r²SCAN+rVV10 run on Lu4Hf3O12 (P-1), substitutional Se impurity at the O site (Se_O) (site 6 of 6), 1 in 24 finished: calculated widest band gap in the vicinity of the Fermi level = 3.703 eV, calculated E_gap (HOMO-LUMO) = 3.703 eV
HSE06 hybrid DFT run on Ga3PSb2 (Pmm2), substitutional Zn impurity at the Ga site (Zn_Ga) (site 2 of 4), 1 in 12 finished: calculated widest band gap in the vicinity of the Fermi level = 0.727 eV, calculated E_gap (HOMO-LUMO) = 0.000 eV
r²SCANh run on thortveitite-type Sc2Ge2O7 (C2/m), S substituting for O (site 2 of 3), 1 in 21 finished: calculated widest band gap in the vicinity of the Fermi level = 5.126 eV, calculated E_gap (HOMO-LUMO) = 5.126 eV
HSE06 hybrid DFT run on Sc2Te3 (Immm), neutral interstitial F (F_i), 45-atom cell (remark: doubtful) finished: calculated widest band gap in the vicinity of the Fermi level = 0.553 eV, calculated E_gap (HOMO-LUMO) = 0.000 eV